| Formula | Space group | Case | Method | Remark | Result |
|---|---|---|---|---|---|
| alpha-Al2O3 | R-3c | Cr on Al's site, net spin 3 μB at charge 0 and 4 μB at charge -1 | HSE06 | such energies were too low in their lab check | vertical emission energy for radiative capture of an electron by the defect in charge state 0 0.52 eV; vertical excitation energy from the defect level to the CBM, initial charge state -1 3.80 eV; vertical emission energy for radiative capture of a hole by the defect in charge state -1 4.31 eV; vertical photoionisation energy for hole release from charge state 0 7.60 eV |
| gas-phase reaction e + CHF2CF2CHF2 → CHF2CF2CHF + F⁺ + 2e | - | parent molecule: 1,1,2,2,3,3-hexafluoropropane | B2GP-PLYP-D3(BJ)//ωB97X-D3(BJ) | this method's mean absolute error is over its lab check's limit | thermochemical reaction threshold ΔE(0 K) 22.27 eV |
| Al(CH3CH(CH2)CH3)2(Me-amd)(ads) on CoAl(110) (Al/Co termination) | - | Me-amd: N,N'-dimethylacetamidinate | optB88-vdW//rev-vdW-DF2 | the same calculation in rev-vdW-DF2 missed its lab check on binding energies; the program warned about an electronic state | harmonic-oscillator adsorption free energy at 10 Pa, 200 °C -0.47 eV; harmonic-oscillator adsorption free energy at 10 Pa, 300 °C -0.10 eV; harmonic-oscillator adsorption free energy at 10 Pa, 400 °C 0.26 eV |
| transition state in the aqueous cleavage of the Ge-H bond of GeH3-H by HF | - | 3 further explicit waters, etchant at 1 mol/L, direct path with no adduct; at this point: Ge-F forms, Ge-H breaks and 4 H transfers | B3LYP-D4/C-PCM | - | Ge–H(leaving group) distance 1.794 angstrom; imaginary-mode frequency ν_i (magnitude) 1112 cm⁻¹; bond-forming Ge–F distance 2.028 angstrom; ∠(incoming group···central atom–leaving group) 176 ° |
| α-AlF3 (11-20) | - | reaction Al* + 3 F* + 2 Hhfac(g) → Al vacancy + AlF(hfac)2(g) + 2 HF(g) at a top Al atom (originally bonded to 5 F), 1.39 nm² cell | HSE06-D3(BJ)//r²SCAN+rVV10 | r2SCAN+rVV10 missed its lab check on which materials etch | overall reaction energy, normalized per atom removed 2.87 eV |
| TiN(111) + 1 ML O (next-layer N sites) + 1/3 ML H (on O) | - | reaction Ru(chd)(CO)3 → Ru(chd)(CO)2* + CO (Ru(chd)(CO)3 = tricarbonyl(1,3-cyclohexadiene)ruthenium), 0.93 nm² cell, gas at 10 Pa | transition-state theory on optB88-vdW//r²SCAN+rVV10 | r2SCAN+rVV10 missed its lab check on sticking probabilities | log10 of the net rate per site in s⁻¹ at 150 °C, for this reaction in the absence of competing ones -7.7; log10 of the net rate per site in s⁻¹ at 250 °C, for this reaction in the absence of competing ones -6.2; log10 of the net rate per site in s⁻¹ at 350 °C, for this reaction in the absence of competing ones -5.1; log10 of the net rate per site in s⁻¹ at 450 °C, for this reaction in the absence of competing ones -4.3 |
| Ruddlesden-Popper phase Ba3Hf2O7 | - | (001) film at 0% biaxial strain, space group I4/mmm | PBEsol | not checked against measurements | strain energy E_strain relative to the zero-stress cell 0.0 meV per formula unit; mean in-plane stress (positive for tension) 0.0 GPa |
| the reaction SiH2I* → SiHI* + H* on Si-terminated MnP-type RhSi(011) (axes b < a < c) | - | - | optB88-vdW//rev-vdW-DF2 | the same calculation in rev-vdW-DF2 missed its lab check | E_a from the adsorbed reactant 0.42 eV |
| pristine W(110) | - | ordered monolayer of the carboxylic acid C7H6O2 (R-COOH → RCOO* + ½ H2, R = phenyl), 3.54 molecules per nm², 1 per cell | rev-vdW-DF2 | not checked against measurements; a carboxylate has bent over, and binds through its carbon too | per-molecule reaction energy ΔE_r (from the uncoated surface and gaseous reactant, ΔE_r < 0 favorable) -2.57 eV; ΔE_rxn per unit area (vs uncoated surface + gas, negative if exothermic) -9.1 eV/nm² |
| gaseous CoHI(CO)2(NO) | - | - | ωB97M-V//ωB97X-D3(BJ) | spin-contaminated | 2S+1 (ground state) 1 |
| aqueous conversion of [Ni(H3SiO4)2(H2O)4] (octahedral, triplet, ligand bound by 1 O and 1 OH, protonated at O ×5 and coordinated O) to [Ni(H3SiO4)2(H2O)3] (octahedral, triplet, ligand bound by 2 O and 1 OH, protonated at O ×5 and coordinated O) | - | balanced by liquid water; ligand, in any protonation state: silicate | ωB97M-V/SMD//B3LYP-D4 with no outer waters | not checked against measurements | standard free energy change ΔG° at 25 °C 5.0 kJ mol⁻¹ |
| Cl_O in low-density a-InGaZnO4 (5.24 g/cm³) | - | Fermi level at the conduction band minimum, against ½Cl2 and ½O2 | HSE06 | a learned potential made the glass; not checked against measurements; some of its traps are shallow in r2SCAN, and may ionise in a larger cell | standard deviation of the formation energy over sites, charge state -1 0.47 eV |
| (001)Si/Al2O3 structure | - | O atom (bonded to 1 Si at 1.68 Å and 2 Al at 1.84 to 2.10 Å; 1.8 Å from the defect's centre; 1.2 Å into the amorphous Al2O3 from the interface) at an O vacancy (charge 0; 0.2 Å into the amorphous Al2O3 from the interface) in a stack | HSE06 ΔSCF | atoms' shifts narrowly missed their lab check; one small model of the interface; includes a wider rearrangement of the stack | ΔE_B(O 1s) referenced to the average line position inside the a-Al2O3 layer without the defect -0.18 eV |
| Sn(NMe2)4 adsorbed on bare NiSi(010), in the setting Pnma, whose b is the shortest axis | - | coverage 0.44 per nm², intact | r²SCAN+rVV10 | not checked against measurements; the thin slab distorts; the surface is metastable, as it has a lower form; at best metastable, as a reacted form is lower in r2SCAN+rVV10 | binding energy to the surface (negative if bound) -2.73 eV |
| gas-phase reaction Zr(OMe)3(OtBu) → Zr(OMe)3 + OtBu | - | - | a collision-limit estimate on CCSD(T)//PBE0-D3(BJ) | not checked against measurements | upper limit of log10 k∞ (k∞ in s⁻¹) at 200 °C -33.8; upper limit of log10 k∞ (k∞ in s⁻¹) at 300 °C -24.3; upper limit of log10 k∞ (k∞ in s⁻¹) at 400 °C -17.7 |
| pristine Mo(110) | - | surface Mo atom (bonded to 10 Mo, and to Hf of the adsorbate; 0.1 Å below the adsorbate-free surface's top heavy atom) beside intact adsorbed HfF4, coverage 0.89 per nm² | PBEsol ΔSCF on r²SCAN+rVV10 geometries | its lab check passed, but had no case like this | E_B(Mo 3d5/2) (E_F = 0, calibrated to one experimental line) 227.40 eV; ΔBE(Mo 3d5/2) vs. the substrate peak -0.49 eV |
| OH-terminated amorphous SiO2 (4.1 OH nm⁻²) | - | C atom (in a molecule with no bond to the surface; bonded to 3 H and C) of intact adsorbed BuSH, coverage 0.69 per nm² | r²SCAN ΔSCF on r²SCAN+rVV10 geometries | not checked against measurements; one small patch, and a learned potential made the glass; the surface is metastable, as it has a lower form | core-level C 1s binding-energy shift (relative to C bonded to 3 H and C in gaseous BuSH) -1.12 eV; initial-state part of the C 1s shift (relative to C bonded to 3 H and C in gaseous BuSH) -0.17 eV; final-state (screening) part of the C 1s shift (relative to C bonded to 3 H and C in gaseous BuSH) -0.95 eV |
| 180° domain wall on the (21-30) plane in wurtzite BeO | - | an IDB* with a kink every 2½ cells, whose step moves those kinks, at -4% biaxial strain across the polar axis | r2SCAN | not checked against measurements | DW energy 286.6 mJ/m²; barrier to domain-wall propagation by one step, whole wall moving together 252.2 mJ/m²; polarization change across the domain wall 274.1 μC/cm² |
| amorphous In-Ga oxide (In:Ga = 1:1) | - | In atom (bonded to 5 O at 2.09 to 2.17 Å), defect-free, quenched sample 1 | r²SCAN with semicore states | such values missed their lab check, which had only other elements; a learned potential made the glass | ¹¹⁵In quadrupolar coupling constant C_Q 300 MHz |
| the aqueous cleavage of the Si-N bond of Si(NHSiH3)3-NH2 (a cluster model of silicon nitride) by HF2⁻ | - | 3 further explicit waters, etchant at 1 mol/L, associative path | LC-ωPBE-D3(BJ)/SMD//B3LYP-D4 | this method missed its lab check; the change with temperature is unreliable; ωB97M-V's Si-N barriers are far below those from measured etch rates | log10 of the Eyring rate constant per bond (s⁻¹) at 80 °C and 1 M etchant 5.2 |
| zinc blende GaAs | - | (N_{As} + V_{As}) complex, in its lowest form at each charge | HSE06 | - | (−1/+1) thermodynamic transition level above the valence band edge 0.78 eV; ∂(ε(+1/-1) − E_VBM)/∂P -53 meV/GPa; shift per unit pressure of the (+1/-1) trap depth measured from the conduction band edge, E_C − E_T 171 meV/GPa |
| gas-phase ion-pair formation e⁻ + SbMe2(NHMe) → SbMe(NHMe)⁺ + CH3⁻ + e⁻ | - | - | r²SCAN-D4//ωB97X-D3(BJ) | not checked against measurements | thermochemical reaction threshold ΔE(0 K) 8.90 eV |
| electron-attachment-induced fragmentation of vapor-phase CHBrI2 into CHBrI⁻ and neutral I | - | - | ωB97M-V//ωB97X-D3(BJ) | not checked against measurements | thermochemical reaction threshold ΔE(0 K) 0.06 eV |
| freestanding ZrO2 membrane with (001) faces and 6 cation layers, derived from the monoclinic P21/c polymorph | - | with 1 HCl taken up on each face per 27 Å² cell | r²SCAN+rVV10 | not checked against measurements; sensitive to the arrangement of H; the k-mesh can miss a band edge | electron affinity χ referenced to the bulk CBM on the side with the higher vacuum level 3.51 eV; electron affinity from the bulk CBM at the surface with the lower vacuum level 3.48 eV |